Simulation summary

Within optB88-vdW, copper silicide (CuSi) (Immm, no. 71) is found to have an average DOS within approximately ±0.2 eV of the Fermi level of 0.259 states/eV per atom and a Fermi-surface average of vF of 8.452 10⁵ m/s. Ti2Rh (I4/mmm) (at 5 GPa) was studied in r²SCAN, where its average DOS within approximately ±0.2 eV of the Fermi level equals 0.400 states/eV per atom and its Fermi-surface average of vF equals 4.682 10⁵ m/s. AlTi2N MAX phase (uniaxial strain ∥ [0001]: -0.8%) was studied in r²SCAN, where its average DOS within approximately ±0.2 eV of the Fermi level equals 0.447 states/eV per atom, its elastic strain energy equals 0.713 meV atom⁻¹ and its uniaxial normal stress (compression negative) equals -2.181 GPa. Cu3Se2 (R32) (on the lattice of Pd3Se2) was studied in r²SCAN, where its average DOS within approximately ±0.2 eV of the Fermi level equals 1.004 states/eV per atom, its GH equals 9.10 GPa, its Young's modulus E in the Hill approximation equals 25.33 GPa, its elastic stiffness constant C11 equals 63.89 GPa, its elastic stiffness constant C12 equals 24.94 GPa and its elastic stiffness constant C13 equals 35.63 GPa.